Calculated properties

## TaVB₄ (space group P6/mmm, no. 191), (112̄0) slab, slab thickness = 7.6 Å
r2SCAN meta-GGA results
⟨d_NN⟩: 1.937 Å
film thickness t from the outermost nuclear positions: 6.119 Å
shortest interatomic distance: 1.710 Å

## TiIr₂RhAl₄ (space group R3̄m, no. 166), (112̄0) slab, slab thickness = 8.5 Å
r2SCAN meta-GGA results
remark: not the ground state
⟨d_NN⟩: 2.528 Å
film thickness t from the outermost nuclear positions: 7.333 Å
shortest interatomic distance: 2.483 Å